Computed values

| Formula | Symmetry | Case | Method | Remark | Result |
|---|---|---|---|---|---|
| In2MgSeS3 | C2/m, monoclinic | - | r2SCAN+rVV10 | - | ionisation energy of a hydrogen-like donor 12.3 meV; donor Bohr radius 44.7 Å; ε_static (point-charge screening) 13.0 |
| Pt17Te31 | P3m1, trigonal | - | r2SCAN+rVV10 | - | modulus of rigidity 37 GPa; Young's modulus 95 GPa |
| Hf3TaNi4GaSn3 | P-42m | neutral Ni vacancy, Ni-rich | r2SCAN | - | formation energy E_f 2.53 eV |
| Al3Si2As3 | Pmn2_1, orthorhombic | - | HSE06 | - | computed minimum direct energy gap 1.71 eV |
| barium aluminum niobate | Fm-3m, cubic | - | r2SCAN | - | ε(0) 28.0 |
| WZr2Sc6C8 | P-31m, trigonal | - | r2SCAN | - | volume per atom 13.3 Å3/atom |
| CaCu2B2O6 | I-42m, tetragonal | - | r2SCAN | - | incompressibility 89 GPa |
| HfGe2MoTe3O2F16 | C2, monoclinic | - | HSE06 | - | computed minimum direct energy gap 2.77 eV |
| MoTiC | P4/nmm, tetragonal | - | r2SCAN | - | density 6.93 g cm⁻³; energy relative to the most stable decomposition products 43 meV per atom; crystal binding energy relative to isolated atoms 6.59 eV/atom; total DOS at the Fermi energy 0.31 per eV per atom |
| Si3C | I-42d, tetragonal | - | HSE06+D3 | - | computed band-gap energy 1.25 eV |
| TiBa3O5 | I4/mcm, tetragonal | - | PBEsol | - | modulus of rigidity 38 GPa; Young's modulus 98 GPa |
| Pd11GdCa3NaO16 | Cm, monoclinic | - | r2SCAN | the magnetic order is undecided | largest atom-resolved magnetic moment 6.89 μB; μ_0M_s 0.21 T; magnetic energy difference ΔE = E_other − EFM (lowest-energy other order) -3 meV per magnetic atom |
| Zr9GeTe15 | P3m1, trigonal | - | r2SCAN | - | modulus of rigidity 19 GPa; Young's modulus 46 GPa |
| FeMn2NaO6 | Pnma, orthorhombic | - | r2SCAN+U | - | modulus of rigidity 90 GPa; Young's modulus 224 GPa |
| Ga4InAgSe8 | P1, triclinic | - | r2SCAN+rVV10 | - | computed minimum direct energy gap 1.34 eV |
| La2O2(SeO4) | C2/c | - | HSE06 | - | computed band-gap energy 5.47 eV |
| Ba39TcBi16O16 | I4/mmm | - | r2SCAN+rVV10 | - | volume per atom 33.5 Å3/atom |
| RbTlScInO4 | P2/m | - | HSE06 | - | computed minimum direct energy gap 1.86 eV; density 7.04 g cm⁻³ |
| Mg8NiRh12CuAs12 | Pm-3m | - | r2SCAN | - | volume per atom 15.7 Å3/atom |
| Sr2CuInO4 | P21/c | - | r2SCAN | - | density 5.27 g cm⁻³; energy relative to the most stable decomposition products 100 meV per atom; crystal binding energy relative to isolated atoms 4.76 eV/atom |
| CoNi2CuTe8 | P-3m1, trigonal | - | r2SCAN+rVV10 | - | density 7.70 g cm⁻³; energy relative to the most stable decomposition products 23 meV per atom; crystal binding energy relative to isolated atoms 3.41 eV/atom; total DOS at the Fermi energy 0.44 per eV per atom |
| Hf6C2N5 | C2/m, monoclinic | (001)-oriented surface | r2SCAN | - | r2SCAN energy change on adsorption of H2O without dissociation -0.33 eV |
| Bi3CuZr2 | P-4m2, tetragonal | - | r2SCAN | - | density 10.09 g cm⁻³; energy relative to the most stable decomposition products 96 meV per atom; crystal binding energy relative to isolated atoms 3.93 eV/atom; total DOS at the Fermi energy 0.63 per eV per atom |
| W12RuMg11O48 | C2, monoclinic | - | r2SCANh | - | formation enthalpy -2.56 eV/atom |
| SnHfLu2S6 | Pmc2_1, orthorhombic | - | r2SCAN+rVV10 | - | formation enthalpy -1.71 eV/atom |
| CdGa35N36 | P3m1 | neutral N vacancy | r2SCAN | - | net moment change per monovacancy (ΔM_vac) -0.78 μB |
| Rb2Cu2TeS | P21/m | - | r2SCAN | - | formation enthalpy -0.73 eV/atom |
| Sr2HfZrO6 | P21/c | - | r2SCAN | - | modulus of rigidity 93 GPa; Young's modulus 235 GPa |
| InPt | C2/m, monoclinic | (31-1)-oriented surface | r2SCAN | - | specific surface energy 1.15 J m⁻² |
| GaGeO2(AsO4) | C2 | - | r2SCAN+rVV10 | - | conduction-band effective mass 0.45 mₑ |
| sodium tetratitanate | P-1, triclinic | - | HSE06 | - | computed band-gap energy 4.95 eV |
| GeNb7S16 | P-1, triclinic | - | r2SCAN+rVV10 | - | volume per atom 20.0 Å3/atom |